Compound & System & Functional & Remark & Result \\
\hline
am-InGaZnO$_{4}$ & Ga atom (bonded to 5 O; to 4 O without the defect; 3.22 Å from the defect) at an O vacancy holding one H (charge +1; as H on metal; the missing O was bonded to 2 Ga and 2 Zn; nearest metals Zn at 1.7 Å, Ga at 1.7 Å, Ga at 2.3 Å, Zn at 2.6 Å and Zn at 3.6 Å) & HSE06 on r2SCAN geometries & such values missed their lab check; a learned potential made the glass & quadrupole coupling C_Q of ⁷¹Ga 30.8 MHz \\
amorphous In-Ga-Zn-O (In:Ga:Zn = 1:3:2) & Ga atom (bonded to 4 O; 3.01 Å from the defect) at an O vacancy holding two H (charge 0; as two H on metals; the missing O was bonded to 2 Ga and 1 Zn; nearest metals Ga at 1.9 Å, Ga at 2.0 Å, Zn at 2.2 Å, Ga at 3.1 Å and Ga at 3.2 Å) & r2SCAN meta-GGA & such values missed their lab check; a learned potential made the glass & quadrupole coupling C_Q of ⁷¹Ga -18.4 MHz; field-gradient asymmetry η 0.13 \\
amorphous Ga2O3 & Ga atom (bonded to 4 O; 3.04 Å from the defect) at an O vacancy holding one H (charge +1; as H on metal; the missing O was bonded to 3 Ga; nearest metals Ga at 1.8 Å, Ga at 2.0 Å, Ga at 2.9 Å, Ga at 3.0 Å and Ga at 3.4 Å) & LAK on r2SCAN geometries & such values missed their lab check; a learned potential made the glass & quadrupole coupling C_Q of ⁷¹Ga -19.8 MHz \\
amorphous Ga-Zn oxide (Ga:Zn = 5:1) & Ga atom (bonded to 5 O; 3.98 Å from the defect) at interstitial H (charge -1; as a hydroxyl; nearest metals Ga at 2.4 Å, Ga at 2.4 Å, Zn at 2.9 Å, Ga at 2.9 Å and Ga at 3.3 Å) & HSE06 on r2SCAN geometries & such values missed their lab check; a learned potential made the glass; metals trap two of the electrons, and in HSE06 such forms are almost never as stable as charge +1 & quadrupole coupling C_Q of ⁷¹Ga -17.8 MHz \\